Simulation summary

We ran transition-state theory on RPBE with PBEsol's prefactor on a single rhodium adatom at an A-type step, with its square microfacet, on Pd(111) (remark: the same calculation in r2SCAN+rVV10 missed its lab check on barriers; the adatom is metastable, as it's lower once it enters or rearranges the surface; the slab's magnetism may be an artefact; the prefactor is assumed, and may be tenfold off) and found that its k_ex,down per path (T = 25 °C) is 4.9e+10 s⁻¹ and its k_ex,down per path (T = 100 °C) is 1e+11 s⁻¹.